First-principles data

## WTe2 [Pmn21], sheet, 1 layer
PET-OMAD-S (machine-learned potential) results
remark: doubtful: it includes the strain energy of another functional's geometry
E_form: -0.06 eV atom⁻¹

## VMoNi4 [C2/m]
PBE results
E_form: -0.17 eV atom⁻¹